Simulation summary

formula & functional & remark & adatom–Ru bond length (shortest) at the lowest-barrier diffusion transition state [angstrom] & height above the topmost atom of the clean surface at the saddle point of the lowest-barrier hop [angstrom] & Bader charge at the saddle point for the most favorable hop [e] & absolute Hirshfeld spin moment of the adatom at the saddle point of the easiest hop [Bohr magnetons] \\
\hline
single Zr atom adsorbed on Ru(0001) & r2SCAN+rVV10 & the program warned about an electronic state & 2.42 & 1.95 & 1.22 & 0.00 \\